Sc3IrAg2 (space group Cmmm), 193Ir Mössbauer spectrum by DFT (r2SCAN) → ΔE<sub>Q</sub>(Ir) -0.16 mm/s, V<sub>zz</sub> at the Ir nucleus -1.03 ×10²¹ V/m², asymmetry parameter of the electric field gradient at Ir 0.08